Q: What does scalar-relativistic r2SCAN give for an isolated neutral Ga–Mo atom pair (spin treatment: unrestricted, state: lowest found)?
A: The N↑ − N↓ at 0.3 Å separation is 1, the N↑ − N↓ at 0.35 Å separation is 1, the N↑ − N↓ at 0.4 Å separation is 1, the N↑ − N↓ at 0.45 Å separation is 1, the N↑ − N↓ at 0.5 Å separation is 1 and the N↑ − N↓ at 0.6 Å separation is 1.

Task: estimate the scalar-relativistic Hartree-Fock result for an isolated neutral Xe–Au atom pair (spin treatment: unrestricted, state: lowest found) (remark: unlike r2SCAN's).
Answer: N↑ − N↓ at 0.6 Å separation 5 and N↑ − N↓ at 0.9 Å separation 3

Task: estimate the scalar-relativistic r2SCAN result for an isolated neutral Li–Ti atom pair (spin treatment: unrestricted, state: lowest found).
Answer: N↑ − N↓ at 0.3 Å separation 1, N↑ − N↓ at 0.35 Å separation 1, N↑ − N↓ at 0.4 Å separation 1, N↑ − N↓ at 0.45 Å separation 1, N↑ − N↓ at 0.5 Å separation 1 and N↑ − N↓ at 0.6 Å separation 1

Task: estimate the scalar-relativistic r2SCAN result for an isolated neutral N atom (lowest-lying state identified in unrestricted calculations).
Answer: net number of unpaired spins 3 and highest occupied orbital energy -8.89 eV

Q: What does scalar-relativistic r2SCAN give for an isolated neutral Li–C atom pair (spin treatment: unrestricted, state: lowest found)?
A: The N↑ − N↓ at 0.25 Å separation is 1, the N↑ − N↓ at 0.3 Å separation is 1, the N↑ − N↓ at 0.35 Å separation is 1, the N↑ − N↓ at 0.4 Å separation is 1, the N↑ − N↓ at 0.45 Å separation is 1 and the N↑ − N↓ at 0.5 Å separation is 1.

Task: estimate the scalar-relativistic CCSD(T) result for an isolated pair of neutral Fe and I atoms (lowest electronic state found, spin-unrestricted) (remark: less sure, as one determinant describes the pair poorly; unlike r2SCAN's).
Answer: N↑ − N↓ at 1.2 Å separation 1

Task: estimate the scalar-relativistic r2SCAN result for an isolated neutral Y–Mo atom pair (spin treatment: unrestricted, state: lowest found) (remark: spin-contaminated, so the true ground state's may differ).
Answer: N↑ − N↓ at 0.35 Å separation 1 and N↑ − N↓ at 2.2 Å separation 3

Task: estimate the scalar-relativistic r2SCAN result for an isolated neutral Rb–In atom pair (spin treatment: unrestricted, state: lowest found).
Answer: N↑ − N↓ at 2.2 Å separation 2, N↑ − N↓ at 2.4 Å separation 2, N↑ − N↓ at 2.6 Å separation 2, N↑ − N↓ at 2.8 Å separation 2 and N↑ − N↓ at 3 Å separation 2

Task: estimate the scalar-relativistic r2SCAN result for an isolated neutral Mn–Zr atom pair (spin treatment: unrestricted, state: lowest found).
Answer: N↑ − N↓ at 0.6 Å separation 1, N↑ − N↓ at 0.7 Å separation 1, N↑ − N↓ at 0.8 Å separation 1, N↑ − N↓ at 0.9 Å separation 1, N↑ − N↓ at 1 Å separation 1 and N↑ − N↓ at 1.1 Å separation 1

Q: What does scalar-relativistic Hartree-Fock give for an isolated pair of neutral Mg and Lu atoms (lowest electronic state found, spin-unrestricted) (remark: unlike r2SCAN's)?
A: The N↑ − N↓ at 0.7 Å separation is 5, the N↑ − N↓ at 0.8 Å separation is 5, the N↑ − N↓ at 0.9 Å separation is 5, the N↑ − N↓ at 1.6 Å separation is 1, the N↑ − N↓ at 1.8 Å separation is 1 and the N↑ − N↓ at 2.4 Å separation is 1.

Task: estimate the scalar-relativistic MP2 result for an isolated neutral Y–Ta atom pair (spin treatment: unrestricted, state: lowest found) (remark: less sure, as one determinant describes the pair poorly; unlike r2SCAN's).
Answer: N↑ − N↓ at 2.2 Å separation 0.00

Task: estimate the scalar-relativistic r2SCAN result for an isolated pair of neutral Cs and W atoms (lowest electronic state found, spin-unrestricted).
Answer: N↑ − N↓ at 1.5 Å separation 3, N↑ − N↓ at 1.6 Å separation 3, N↑ − N↓ at 1.8 Å separation 3, N↑ − N↓ at 2 Å separation 5, N↑ − N↓ at 2.2 Å separation 5 and N↑ − N↓ at 2.4 Å separation 5

Q: What does scalar-relativistic PBE0 give for an isolated neutral Cl–Cs atom pair (spin treatment: unrestricted, state: lowest found) (remark: unlike r2SCAN's)?
A: The N↑ − N↓ at 1.3 Å separation is 0.00.

Q: What does scalar-relativistic r2SCAN give for an isolated neutral Ca–Ge atom pair (spin treatment: unrestricted, state: lowest found)?
A: The N↑ − N↓ at 0.2 Å separation is 2, the N↑ − N↓ at 0.3 Å separation is 2, the N↑ − N↓ at 0.35 Å separation is 2, the N↑ − N↓ at 0.4 Å separation is 2, the N↑ − N↓ at 0.45 Å separation is 4 and the N↑ − N↓ at 0.5 Å separation is 4.

Q: What does scalar-relativistic Hartree-Fock give for an isolated pair of neutral Rb and Pd atoms (lowest electronic state found, spin-unrestricted) (remark: unlike r2SCAN's)?
A: The N↑ − N↓ at 0.4 Å separation is 3 and the N↑ − N↓ at 0.5 Å separation is 3.

Task: estimate the scalar-relativistic ωB97M-V result for an isolated pair of neutral Sc and Nb atoms (lowest electronic state found, spin-unrestricted) (remark: unlike r2SCAN's).
Answer: N↑ − N↓ at 1.2 Å separation 2, N↑ − N↓ at 1.3 Å separation 2, N↑ − N↓ at 1.4 Å separation 2, N↑ − N↓ at 1.5 Å separation 2, N↑ − N↓ at 1.6 Å separation 2 and N↑ − N↓ at 1.8 Å separation 2

Task: estimate the scalar-relativistic CCSD(T) result for an isolated neutral Mg–Cr atom pair (spin treatment: unrestricted, state: lowest found) (remark: unlike r2SCAN's).
Answer: N↑ − N↓ at 1.3 Å separation 6, N↑ − N↓ at 1.4 Å separation 6 and N↑ − N↓ at 1.5 Å separation 6

Q: What does scalar-relativistic r2SCAN give for an isolated neutral Si–Rh atom pair (spin treatment: unrestricted, state: lowest found)?
A: The N↑ − N↓ at 0.2 Å separation is 1, the N↑ − N↓ at 0.25 Å separation is 1, the N↑ − N↓ at 0.3 Å separation is 1, the N↑ − N↓ at 0.35 Å separation is 3, the N↑ − N↓ at 0.4 Å separation is 3 and the N↑ − N↓ at 0.45 Å separation is 3.

Task: estimate the scalar-relativistic r2SCAN result for an isolated neutral He–Mg atom pair (spin treatment: unrestricted, state: lowest found).
Answer: N↑ − N↓ at 0.6 Å separation 0.00, N↑ − N↓ at 0.7 Å separation 0.00, N↑ − N↓ at 0.8 Å separation 0.00, N↑ − N↓ at 0.9 Å separation 0.00, N↑ − N↓ at 1 Å separation 0.00 and N↑ − N↓ at 1.1 Å separation 0.00

Task: estimate the scalar-relativistic r2SCAN result for an isolated neutral Xe–Pb atom pair (spin treatment: unrestricted, state: lowest found).
Answer: N↑ − N↓ at 0.4 Å separation 2, N↑ − N↓ at 0.45 Å separation 2, N↑ − N↓ at 0.5 Å separation 2, N↑ − N↓ at 0.7 Å separation 4, N↑ − N↓ at 0.8 Å separation 4 and N↑ − N↓ at 0.9 Å separation 2

Q: What does scalar-relativistic Hartree-Fock give for an isolated neutral P–Ga atom pair (spin treatment: unrestricted, state: lowest found) (remark: unlike r2SCAN's)?
A: The N↑ − N↓ at 0.45 Å separation is 2.

Task: estimate the scalar-relativistic MP2 result for an isolated neutral Tc–Tc atom pair (spin treatment: unrestricted, state: lowest found) (remark: unlike r2SCAN's).
Answer: N↑ − N↓ at 0.45 Å separation 2 and N↑ − N↓ at 1.1 Å separation 2

Task: estimate the scalar-relativistic PBE0 result for an isolated pair of neutral Ni atoms (lowest electronic state found, spin-unrestricted) (remark: unlike r2SCAN's).
Answer: N↑ − N↓ at 1.2 Å separation 0.00

Q: What does scalar-relativistic r2SCAN give for an isolated pair of neutral Zr and Ba atoms (lowest electronic state found, spin-unrestricted)?
A: The N↑ − N↓ at 0.9 Å separation is 2, the N↑ − N↓ at 1 Å separation is 2, the N↑ − N↓ at 1.1 Å separation is 2, the N↑ − N↓ at 1.2 Å separation is 2, the N↑ − N↓ at 1.3 Å separation is 4 and the N↑ − N↓ at 1.4 Å separation is 4.